- YTaN2 (space group R-3m, rhombohedral): DFT-PBEsol calculated energy band gap 0.00 eV
- CaGaH5 (space group P21, monoclinic), (001) in-plane biaxial strain of +1%: DFT (LDA) calculated energy band gap 1.82 eV
- LaYSc2Ge2O10 (space group C2, monoclinic): DFT (LDA) calculated energy band gap 3.90 eV
- Sc2NiAl8 (space group P4/mmm, tetragonal): HSEsol calculated energy band gap 0.00 eV